First-principles data

## Ir(C2H4)2Cp adsorbed on Ir(111) precovered with 3.7 NH per nm², 1.61 nm² surface supercell
rev-vdW-DF2 results
remark: this method missed its lab check on clean surfaces; the layer has a lower arrangement that the search missed; the search may have missed a lower arrangement of the layer
formation energy (against Ir(C2H4)2Cp(g)): -0.94 eV